Simulation summary

Task: estimate the r2SCAN+rVV10 result for GeBi3GaSe7 (space group P3m1).
Answer: ρ_calc 6.966 g cm⁻³, avg. NN distance rNN 2.781 Å, lattice parameter a 4.014 Å, lattice parameter c 22.58 Å and mean distance d_avg of the 6 nearest atoms from the Ga site 2.716 Å